Q: What does transition-state theory on ωB97M-V//PBE0-D3(BJ) give for the gas-phase reaction Ta(NEtMe)5 → TaH(NEtMe)4 + MeN=CHMe (remark: not checked against measurements)?
A: The base-10 logarithm of the high-pressure limiting rate constant (in s⁻¹) at 200 °C is -4.3, the base-10 logarithm of the high-pressure limiting rate constant (in s⁻¹) at 300 °C is -1.2 and the base-10 logarithm of the high-pressure limiting rate constant (in s⁻¹) at 400 °C is 1.0.

Task: estimate the transition-state theory on r2SCAN-D4//PBE0-D3(BJ) result for the gas-phase reaction Al(nBu)Cl2 → AlHCl2 + C4H8 (C4H8: 1-butene) (remark: not checked against measurements; the saddle lies below the separated products).
Answer: base-10 logarithm of the high-pressure limiting rate constant (in s⁻¹) at 200 °C -0.6, base-10 logarithm of the high-pressure limiting rate constant (in s⁻¹) at 300 °C 1.8 and base-10 logarithm of the high-pressure limiting rate constant (in s⁻¹) at 400 °C 3.5

Q: What does transition-state theory on ωB97M-V//PBE0-D3(BJ) give for the gas-phase reaction Hf(NMe2)3(NiPr2) → HfH(NMe2)3 + iPrN=CMe2 (remark: not checked against measurements; the saddle lies below the separated products)?
A: The base-10 logarithm of the high-pressure limiting rate constant (in s⁻¹) at 200 °C is -4.5, the base-10 logarithm of the high-pressure limiting rate constant (in s⁻¹) at 300 °C is -1.4 and the base-10 logarithm of the high-pressure limiting rate constant (in s⁻¹) at 400 °C is 0.7.

Task: estimate the transition-state theory on r2SCAN-D4//PBE0-D3(BJ) result for the gas-phase reaction MoCpEt(CO)3 → MoCpH(CO)3 + C2H4 (remark: not checked against measurements).
Answer: base-10 logarithm of the high-pressure limiting rate constant (in s⁻¹) at 200 °C -7.4, base-10 logarithm of the high-pressure limiting rate constant (in s⁻¹) at 300 °C -3.7 and base-10 logarithm of the high-pressure limiting rate constant (in s⁻¹) at 400 °C -1.1